ScGeSbO6 (P-31c, #163) was studied in NEVPT2, where its ⁴A2→⁴T2 transition energy of Cr³⁺ equals 1.48 eV and its Cr(III) ⁴T1(F) vertical excitation energy equals 2.36 eV.
Li5ScO4 (P2/m, #10) was studied in NEVPT2, where its ⁴A2→⁴T2 transition energy of Cr³⁺ equals 1.97 eV and its Cr(III) ⁴T1(F) vertical excitation energy equals 3.02 eV.
Within NEVPT2, In2TeO6 (P321, #150) is found to have a ⁴A2→⁴T2 transition energy of Cr³⁺ of 1.88 eV and a Cr(III) ⁴T1(F) vertical excitation energy of 2.86 eV.
AlWReO8 (P2_1/m, #11) was studied in NEVPT2, where its ⁴A2→⁴T2 transition energy of Cr³⁺ equals 1.96 eV and its Cr(III) ⁴T1(F) vertical excitation energy equals 2.96 eV.